DFT results

Crystal, Space group, System, Theory, Remark, Result
AuAg6Zn2, C2/m, "(110) surface, 11.4 Å film", PBEsol, -, WF 4.27 eV
Fe4Co4Ni5, I4/m, "(100) surface, 4.5 Å film", r2SCAN, -, D(E) averaged from about 0.2 eV below to about 0.2 eV above EF 0.656 states/eV per atom; spin polarization near EF -57.03 %; largest atomic spin magnetic moment 3.339 Bohr magnetons
Sc₂TiMnSi₂, P-4m2, -, PET-OMat-S (machine-learned potential), -, Hill-averaged shear modulus GH 50.72 GPa; VRH-averaged elastic modulus E 130.5 GPa; C11 122.5 GPa; C12 95.50 GPa; C13 70.03 GPa; C33 213.3 GPa
(001) Sc₂GeTe₄ surface, P-1, 12.8 Å film, HSE03+SOC, -, ionization potential 5.12 eV
WMo₂Cr, F-43m, -, LDA, doubtful, total magnetic moment per atom 0.05 μ_B/atom
In4PAs3, R-3m, -, LDA, -, D(E) averaged from about 0.2 eV below to about 0.2 eV above EF 0.564 states/eV per atom
(110) IrRhGe₄ surface, I4₁/amd, 8.3 Å film, PBEsol, -, D(E) averaged from about 0.2 eV below to about 0.2 eV above EF 0.546 states/eV per atom
Y3SnC, Pm-3m, -, PBEsol, -, D(E) averaged from about 0.4 eV below to about 0.4 eV above EF 0.421 states/eV per atom
ordered Ge₃.₅Si₂.₅C, R3m, "Sn on the Ge site (site 7 of 7), 1 in 21", r2SCAN, -, unit-cell edge length a 3.756 Å; c 65.00 Å; mean separation between the doped site and its nearest neighbour (NN) 2.205 Å; ΔV/V (per-atom volumes) 1.378 %
AuSb₂S₂, P2₁/m, "two-dimensional crystal, 2 layers", r²SCAN+rVV10, -, cleavage energy Ecl 0.78 J/m²
Sc₆MnBi₂, P-62m, -, BLYP, -, D(E) averaged from about 0.4 eV below to about 0.4 eV above EF 0.868 states/eV per atom
(010) Y₆C₂PS₃ surface, C2/m, 11.3 Å film, r²SCAN+SOC, -, calculated VBM–CBM gap 0.00 eV